Simulation summary

Crystal, Space group, System, Method, Result
Ca₃YNP₂, Immm, +0.75% uniaxial deformation along [001], HSE06, calculated band-gap energy 1.38 eV
In₄NAs₃, Pmm2, +1.5% isotropic strain within the (001) plane, r²SCAN, volume 24.9 Å3/atom